DFT results

Within r2SCAN+U, the barium titanium oxide Ba₂Ti₂O₅ in Pmmm, no. 47 is found to have a spectral position of the reflectivity minimum of 620 nm and a R_min at the reflectivity dip of 12 %. Within DFT (r2SCAN), MgZn4Al in Immm is found to have a ρ × λ (worst axis) of 9.17 ×10⁻¹⁶ Ω m². ZrTaGa intermetallic in P4/nmm, no. 129 was studied in DFT (r2SCAN), where its computed E_gap with SO coupling equals 0.00 eV. Within DFT (r2SCAN), BaLaMg₂Sn₂ intermetallic in P3̄m1, no. 164 is found to have a V/N of 31.3 Å3/atom. CaEuPb₂ intermetallic in P4/mmm, no. 123 was studied in DFT (r2SCAN), where its number of electrons in occupied 5d states per Eu atom equals 1.7, its EF-referenced center of mass of the occupied Eu 5d partial DOS equals -2.77 eV, its number of electrons in occupied 4f states per Eu atom equals 6.9, its EF-referenced center of mass of the occupied Eu 4f partial DOS equals -0.57 eV, its number of electrons in occupied 6s states per Pb atom equals 1.6 and its EF-referenced center of mass of the occupied Pb 6s partial DOS equals -8.58 eV. Within r2SCAN+rVV10, ZrAgTlTeSeS in P2₁/m, no. 11 is found to have an interband imaginary permittivity ε″ at 0.5 eV of 0.70, an interband imaginary permittivity ε″ at 0.75 eV of 0.45, an interband imaginary permittivity ε″ at 1 eV of 0.61, an interband imaginary permittivity ε″ at 1.25 eV of 1.6, an interband imaginary permittivity ε″ at 1.5 eV of 3.6 and an interband imaginary permittivity ε″ at 2 eV of 6.8. Within DFT (r2SCAN), HfAu₄ intermetallic in I4/m, no. 87 is found to have a Hf-5d N(EF) per eV per Hf atom of 0.46 and an Au-5d N(EF) per eV per Au atom of 0.056. LiTl2CuTe2 in Ibam was studied in r2SCAN+rVV10, where its number of electrons in occupied 6s states per Tl atom equals 1.9, its mean energy of the filled thallium 6s states measured from the valence band edge equals -5.21 eV, its number of electrons in occupied 6p states per Tl atom equals 1.1, its number of electrons in occupied 3d states per Cu atom equals 9.8, its mean energy of the filled copper 3d states measured from the valence band edge equals -2.01 eV and its number of electrons in occupied 5s states per Te atom equals 1.7. ZrCuAu in P-6m2 was studied in DFT (r2SCAN), where its ρ × λ (worst axis) equals 13.7 ×10⁻¹⁶ Ω m². Zr₃Co₆Ga₂ intermetallic in Im3̄m, no. 229 was studied in DFT (r2SCAN), where its magnetic moment at the Zr site equals -0.09 μB and its magnetic moment at the Co site equals 1.37 μB. Within DFT (r2SCAN), RuSb₂O₆ in P4₂/mnm, no. 136 is found to have a Ru-site μ_spin magnitude (incl. SOC) of 0.16 μB and a total spin moment (SOC included) of 0.23 μB per formula unit. the potassium copper plutonium oxide K₄CuPu₃O₁₂ in Im3̄m, no. 229 was studied in DFT (r2SCAN), where its Cu-site μ_spin magnitude (incl. SOC) equals 0.18 μB and its total spin moment (SOC included) equals 3.18 μB per formula unit. Within r2SCAN+rVV10, the cesium indium oxide CsInO in Cmce, no. 64 is found to have an interband imaginary permittivity ε″ at 0.5 eV of 21, an interband imaginary permittivity ε″ at 0.75 eV of 13, an interband imaginary permittivity ε″ at 1 eV of 7.8, an interband imaginary permittivity ε″ at 1.25 eV of 6.4, an interband imaginary permittivity ε″ at 1.5 eV of 3.8 and an interband imaginary permittivity ε″ at 2 eV of 1.3. Within DFT (r2SCAN), the strontium palladium indium oxide Sr₂PdInO₆ in P2₁/c, no. 14 is found to have a ρ × λ (worst axis) of 65.4 ×10⁻¹⁶ Ω m² and a spin polarisation of the current of -98 %. Within DFT (r2SCAN), beta-AlGaO₃ is found to have an elastic tensor component C46 of 28.4 GPa. the lanthanum iridium gallium germanide La₂Ir₄GaGe₃ in P4̄m2, no. 115 was studied in DFT (r2SCAN), where its Bader volume averaged over La sites equals 20.1 Å³, its Bader volume averaged over Ir sites equals 22.3 Å³, its Bader volume averaged over Ga sites equals 13.2 Å³ and its Bader volume averaged over Ge sites equals 14.7 Å³.